MgTe with 48% ZnTe, doped with 10^17.3 cm⁻³ Li, grown at 600 °C with anion share 1 was studied in VASP (PBEsol with hybrid band edges), where its log10 of the free hole concentration p in cm⁻³ equals 15.48, its log₁₀ of the charge carried by compensating defects in e per cm³ equals 16.98 and its supersaturation expressed as a chemical potential difference equals -0.421 eV.